Computed values

We ran DFT (r2SCAN) on silicon (111) contacted by platinum silicide, with interfacial Sb and found that its interface energy E<sub>int</sub> is 0.85 J/m2.

We ran r2SCAN+rVV10 on Ia-3 Dy2O3(110) on Fd-3m MgSc2S4(110) and found that its separation work is 1.25 J/m2, its shortest interatomic distance across the interface is 1.89 Å and its interface dipole is -1.33 eV.

When the tantalum dioxide (100)/Ba<sub>2</sub>ZnO<sub>3</sub> (010) interface is calculated with r2SCAN+rVV10, the shortest interatomic distance across the interface is 2.79 Å and the interface dipole is 2.05 eV.

When the GaNdO<sub>3</sub>/4H-SiC insulator-semiconductor interface is calculated with dielectric-dependent PBE0 (remark: a learned potential made the glass; 4f levels left out), the calculated dielectric film band gap (E<sub>g</sub>) is 5.163 eV.

We ran r2SCAN with hybrid band edges on amorphous Zr0.9Si0.1O2 on GaN (remark: a learned potential made the glass) and found that its ΔE<sub>v</sub> (GaN relative to Zr<sub>0.9</sub>Si<sub>0.1</sub>O<sub>2</sub>) is 1.161 eV.

We ran r2SCAN+rVV10 on the hafnium tritelluride (10-1)/HfGeTe<sub>4</sub> (010) interface (remark: this method failed a lab check: work of separation) and found that its separation work is 0.33 J/m2.

When aluminum arsenide (001) contacted by MoPt<sub>2</sub>Si<sub>3</sub> is calculated with r2SCAN with HSE06 band edges (remark: this method failed its lab check), the Schottky barrier Φ<sub>n</sub> is 1.03 eV and the Schottky barrier Φ<sub>p</sub> is 0.97 eV.

We ran a dielectric-dependent hybrid + spin-orbit coupling on Ba<sub>0.5</sub>Ca<sub>0.5</sub>HfO<sub>3</sub>/BaZr<sub>0.75</sub>Ti<sub>0.25</sub>O<sub>3</sub>, (001) orientation, at the in-plane lattice constant of BaZr<sub>0.75</sub>Ti<sub>0.25</sub>O<sub>3</sub> and found that its ΔE<sub>v</sub> (Ba<sub>0.5</sub>Ca<sub>0.5</sub>HfO<sub>3</sub> relative to BaZr<sub>0.75</sub>Ti<sub>0.25</sub>O<sub>3</sub>) is -0.334 eV, its calculated band gap E<sub>g</sub> of Ba<sub>0.5</sub>Ca<sub>0.5</sub>HfO<sub>3</sub> is 6.073 eV and its calculated band gap E<sub>g</sub> of BaZr<sub>0.75</sub>Ti<sub>0.25</sub>O<sub>3</sub> is 4.255 eV.